Calculated properties

Crystal & System & Theory & Remark & Isotropic C-13 hyperfine coupling of the atom with the most spin (charge state -1) [MHz] \\
\hline
C_i near the SiO2/4H-SiC(0001) and (000-1) interfaces (structure model 3) & 0.9 Å into the amorphous SiO2 from interface 1, the Si face, (0001), of 4H-SiC against SiO2, bonded to 1 C + 1 H at charge +2, bonded to 1 C + 1 H + 1 Si at charge -2 & DFT-HSE06 & one site in one model; the defect moves or rebonds away from this site; this method missed its lab check & 96.9 \\